Crystal  System  Theory  Remark  Molecular adsorption energy (negative if bound) [eV]
clean W(110)  MoCl5 adsorbed on a full inhibitor layer of 1,2,4-triazole (bound by triazole → C2H3N3*; 2.7 per nm²), 1.48 nm² cell  r²SCAN+rVV10  not checked against measurements; the inhibitors move aside, over an unknown barrier  -2.60
clean Cu(111)  RuO4 adsorbed on a full inhibitor layer of HCOOH (bound by HCOOH → CHO2* + ½ H2; 6.7 per nm²), 1.48 nm² cell  rev-vdW-DF2//r²SCAN+rVV10  not checked against measurements; the inhibitors move aside, over an unknown barrier  -0.90
bare TiN(100)  bis(cyclopentadienyl)dihydridomolybdenum adsorbed on a full inhibitor layer of butanethiol (bound by BuSH → C4H9S* + ½ H2; 5.6 per nm²), 1.78 nm² cell  optB88-vdW//r²SCAN+rVV10  not checked against measurements; the reference layer relaxed to a lower form  -0.53
a-Al$_{2}$O$_{3}$ (7.2 OH/nm²)  FC6H4NH2 adsorbed, 1.11 nm² cell  HSE06-D3(BJ)//r²SCAN+rVV10  not checked against measurements; one patch of a glass that a learned potential made; the slab has a lower form  -1.49
AlN(0001), with NH2 on three in four of the top Al atoms and NH3 on the rest  bis(acetylacetonato)dioxomolybdenum adsorbed, 1.00 nm² cell  r²SCAN+rVV10  not checked against measurements; crowded by its periodic images; the polar slab has an unscreened field  -1.03
bare Ru(0001)  tricarbonyl(2,3-dimethylbutadiene)ruthenium adsorbed on a full inhibitor layer of acetylacetone (enol) (bound by Hacac → C5H7O2* + ½ H2; 2.5 per nm²), 1.57 nm² cell  optB88-vdW//r²SCAN+rVV10  not checked against measurements; it binds more strongly between the inhibitors  -0.94
NH$_{2}$/NH-terminated amorphous Si$_{3}$N$_{4}$ (4.3 NH$_{2}$/nm², 4.3 NH/nm²)  Mo(CO)6 adsorbed on a full inhibitor layer of benzotriazole (bound by benzotriazole + NH2* → C6H4N3* + NH3; 3.4 per nm²), less one molecule per cell,, 1.16 nm² cell  r²SCAN+rVV10  not checked against measurements; one patch of a glass that a learned potential made; the slab has a lower form  -0.69
a-Ta$_{2}$O$_{5}$ (4.7 OH/nm²)  tricarbonyl(1,3-cyclohexadiene)ruthenium adsorbed, 1.27 nm² cell  rev-vdW-DF2//r²SCAN+rVV10  not checked against measurements; one patch of a glass that a learned potential made; the slab has a lower form  -0.94
H-terminated Si(100)-(2×1), one H per surface dimer atom  butylphosphonic acid adsorbed, 1.18 nm² cell  optB88-vdW//r²SCAN+rVV10  not checked against measurements  -0.83
model SiOCH: methylated a-SiO$_{2}$, 2.8 Si-CH$_{3}$ nm⁻², 1.4 OH nm⁻²  bis(2,4-dimethylpentadienyl)ruthenium adsorbed on a full inhibitor layer of acetic acid (bound by AcOH + OH* → C2H3O2* + H2O; 0.7 per nm²), 1.45 nm² cell  ωB97M-V//r²SCAN+rVV10  not checked against measurements; one patch of a glass that a learned potential made; the slab may have a lower form  -0.71
clean Mo(110)  H2O adsorbed on a full inhibitor layer of butylphosphonic acid (bound by BuPO3H2 → PC4H10O3* + ½ H2; 5.9 per nm²), 1.54 nm² cell  rev-vdW-DF2//r²SCAN+rVV10  r2SCAN+rVV10 missed its lab check on layers' densities and losses; includes a rearrangement of the surface  -0.10
a-InGaZnO$_{4}$ (6.9 OH/nm²)  tricarbonyl(trimethylenemethane)ruthenium adsorbed on a full inhibitor layer of butanethiol (bound by BuSH + OH* → C4H9S* + H2O; 5.2 per nm²), less one molecule per cell,, 1.16 nm² cell  optB88-vdW//r²SCAN+rVV10  not checked against measurements; one patch of a glass that a learned potential made; the slab has a lower form  -0.65
amorphous TiO2 with 4.1 OH per nm²  tetrakis(dimethylamido)titanium adsorbed on a full inhibitor layer of aniline (bound by aniline + OH* → C6H6N* + H2O; 2.7 per nm²), 1.46 nm² cell  rev-vdW-DF2//r²SCAN+rVV10  not checked against measurements; it binds more strongly between the inhibitors; one patch of a glass that a learned potential made  -1.03
clean (001) surface of C54-TiSi$_{2}$  tricarbonyl(2,3-dimethylbutadiene)ruthenium adsorbed, 1.57 nm² cell  optB88-vdW//r²SCAN+rVV10  not checked against measurements; the slab has a lower form  -2.83
a-HfO$_{2}$ (6.7 OH/nm²)  H2O adsorbed on a full inhibitor layer of acetylacetone (enol) (bound by Hacac + OH* → C5H7O2* + H2O; 3.3 per nm²), 1.19 nm² cell  r²SCAN+rVV10  this method missed its lab check on layers' densities and losses; one patch of a glass that a learned potential made  -0.92
bare Pt(111)  tetrakis(dimethylamido)hafnium adsorbed on a full inhibitor layer of 3-hexyne (bound by hexyne → C6H9* + ½ H2; 3.0 per nm²), less one molecule per cell,, 1.67 nm² cell  rev-vdW-DF2//r²SCAN+rVV10  not checked against measurements  -0.90
Cu$_{2}$O(100) with 5.6×10¹⁴ cm⁻² bridging OH (copper native oxide model)  bis(ethylcyclopentadienyl)ruthenium adsorbed on a full inhibitor layer of ethanol (bound by EtOH + OH* → C2H5O* + H2O; 5.6 per nm²), less one molecule per cell,, 1.43 nm² cell  rev-vdW-DF2//r²SCAN+rVV10  not checked against measurements  -0.58
hydroxylated monoclinic ZrO2(-111), with 4.5 bridging OH per nm², carrying the product of O-H* + RuO4 → O-RuO3(OH)*  H2 adsorbed, 1.33 nm² cell  HSE06-D3(BJ)//r²SCAN+rVV10  not checked against measurements  -0.11
amorphous MoO3 with 4.1 OH per nm² (a model of molybdenum's native oxide)  3-hexyne adsorbed, 1.46 nm² cell  optB88-vdW//r²SCAN+rVV10  not checked against measurements; one patch of a glass that a learned potential made  -0.71
bare Ge(100), with buckled dimers (p(2×2))  GeCl4 adsorbed, 1.28 nm² cell  optB88-vdW//r²SCAN+rVV10  not checked against measurements  -0.56